Calculated properties

cubic AlNi [Pm-3m], Hf diffusion via vacancies, occupying the Al lattice site, associated with a missing Al atom
functional: DFT (r2SCAN)
remark: this method missed its lab check; an upper bound
activation energy of diffusion at a fixed vacancy concentration: 1.79 eV

CoSi2, open step along [11-2] on the (111) surface, fluorite structure, unreconstructed, terrace ending in a whole Si-Co-Si layer, one layer high, from the vicinal (375) surface with terraces 9.4 Å wide, third lowest-energy edge termination in PBEsol at midway chemical potentials, whose least coordinated atom is Co with 4 neighbours, with 1 fewer Si atom per period than the crystal and its terraces would have
functional: RPBE on rescaled PBEsol geometries
remark: the same calculation in r2SCAN+rVV10 missed its lab check
step formation energy per period (chemical potentials midway between the pure elements' limits): 1687 meV
step formation energy per length (chemical potentials midway between the pure elements' limits): 255.9 meV/Å
step formation energy per period (Co-rich, at pure Co's chemical potential): 1370 meV
step formation energy per period (Si-rich, at pure Si's chemical potential): 2005 meV

H(ads) on Rh(111) predosed with B to 23.8 atoms per nm², slab area 1.01 × 10⁻¹⁴ cm² per cell
functional: RPBE//rev-vdW-DF2
remark: the same calculation in rev-vdW-DF2 missed its lab check on clean surfaces; the surface itself rearranges; the layer rearranges into a lower form than its reference; the layer has a lower arrangement that the search missed
formation energy (against H2(g)): -0.68 eV
change in adsorption energy from the clean surface (positive if weaker): -0.30 eV

gas-phase dissociation InH(OMe) → In(OMe) + H
functional: r2SCAN-D4//ωB97X-D3(BJ)
remark: not checked against measurements
bond dissociation energy at 0 K: 1.01 eV

Si [Fd-3m], periodically ordered alloy containing 1 As_Si per 32 Si lattice sites, neutral Si31As supercell, space group I-43m, (111)[11-2] shear, all other stress components relaxed
functional: DFT (r2SCAN)
remark: not checked against measurements; earlier instabilities weren't tested
ideal shear strength (first peak of the true stress): 9.06 GPa
engineering shear strain at the peak stress: 38.5 %
change in the ideal shear strength from the pure host's: -4.2 %

InGaZnO4 in the amorphous phase, O atom (bonded to 2 Ga and 1 Zn; 3.20 Å from the defect) at interstitial H (charge -1; as a hydroxyl; nearest metals Ga at 2.2 Å, Zn at 2.4 Å, Ga at 2.4 Å, In at 2.9 Å and Ga at 3.0 Å)
functional: DFT (r2SCAN)
remark: not checked against measurements; a learned potential made the glass; metals trap two of the electrons, and in HSE06 such forms are almost never as stable as charge +1; includes a lasting rearrangement of the glass; without the cell's charged background, about 0.2 eV higher per unit of positive charge; with the core hole its sign may differ
initial-state O 1s binding-energy shift (relative to its element's mean in the defect-free film): -0.12 eV
initial-state O 1s binding-energy shift (relative to the same atom without the defect): -0.32 eV

aqueous-phase [Co(C4H4O4)(H2O)5], octahedral, quartet, ligand bound by 1 carboxyl O; ligand, in any protonation state: succinate
functional: ωB97M-V/SMD//B3LYP-D4 with no outer waters
Wiberg bond order from Co to the ligand's carboxyl O: 0.20
lowest Wiberg bond order from Co to water: 0.15
highest Wiberg bond order from Co to water: 0.17

clean surface of amorphous HfO2, etch step *OH + *OH → *O + H2O(g) (H2O forming from OH and a neighbouring OH; once the site has reacted with 2 HCl), periodic surface cell, 1.19 nm² in area
functional: ωB97M-V//r2SCAN+rVV10
remark: not checked against measurements; a better way to the gas may need less; one patch of a glass that a learned potential made; the initial surface may have a lower form
overall barrier (largest rise from any state to a later one, desorption included): 2.21 eV

α-quartz SiO2 [P3221], Sn on Si's site next to interstitial F, charge 0, spin 1/2, about C1 symmetry, nucleus: Si with 4 O at 1.60 to 1.62 Å, 3.81 Å from the atom with the most spin
functional: DD-PBE0 on HSE06 geometries
remark: HSE06, which gave the structure, may spread the hole too far; the isotropic part lacks core polarization
isotropic ²⁹Si hyperfine coupling a: 0.30 MHz
axial ²⁹Si hyperfine coupling b (A∥ = a + 2b): -0.35 MHz

SiO adsorbed on Ir(211)
functional: rev-vdW-DF2
shortest bond from adsorbate O to surface Ir: 2.17 Å
shortest bond from adsorbate Si to surface Ir: 2.46 Å
O-Si bond length within the adsorbate: 1.63 Å

perovskite (SrTiO3)_8 containing 1 Ti-site Al and 1 O-site F, lowest-energy config. found, stress σ = 0, s.g. P1
functional: HSE06 on r2SCAN+rVV10 geometries
remark: not checked against measurements; its symmetry isn't settled
theoretical band gap: 3.31 eV

monoclinic Ga2O3 [C2/m], isostructural with β-Ga2O3, a > c > b, 104° between a and c, [100] tensile strain under uniaxial stress conditions
functional: DFT-PBEsol
true tensile stress (at 1% tensile strain): 1.37 GPa
true tensile stress (at 2.5% tensile strain): 3.50 GPa
true tensile stress (at 5% tensile strain): 6.79 GPa
true tensile stress (at 7.5% tensile strain): 9.64 GPa
true tensile stress (at 8.8% tensile strain): 10.6 GPa
true tensile stress (at 10% tensile strain): 11.3 GPa

RuAl [Pm-3m], in shear on (001) along [100], other stresses relaxed
functional: DFT-PBEsol
remark: past the first instability in r2SCAN
true shear stress (at 30.6% shear strain): 23.1 GPa
true shear stress (at 31.5% shear strain): 22.1 GPa

oxygen vacancy with incorporated hydrogen near the interface between amorphous Al2O3 and the amorphous InGaZnO4 beneath it, at a depth of 2.4 Å in amorphous InGaZnO4 from interface 1
functional: TASK
remark: one site in one model; the glass itself may hold the carrier; the passivant doesn't stay bonded at the defect; a nearby site is lower; a lower state of another sort isn't counted; includes a wider rearrangement of the stack; the same calculation in HSE06 missed its lab check
transition level above valence band of amorphous InGaZnO4 (+3/+1): 1.50 eV

isolated system of one neutral nitrogen atom and one neutral zirconium atom, zero of energy at infinitely separated atoms, lowest electronic state obtained
functional: scalar-relativistic ωB97M-V
remark: not checked against measurements
interaction energy (0.45 Å apart): 804.1 eV
interaction energy (0.5 Å apart): 597.9 eV
interaction energy (0.6 Å apart): 346.0 eV
interaction energy (0.7 Å apart): 201.6 eV
interaction energy (0.8 Å apart): 115.8 eV
interaction energy (0.9 Å apart): 64.55 eV

polar o-phase Hf0.5Zr0.5O2 (Pca2_1) doped with Y on 6.25% of cation sites, with 1.56% of the O sites vacant for charge compensation and a further 1.56% vacant uncompensated, σ = 0, single SQS configuration, Hf15Zr15Y2O62
functional: hybrid DFT (HSE06)
remark: not checked against measurements
lattice constant a: 5.269 Å
lattice constant b: 5.062 Å
lattice constant c: 5.093 Å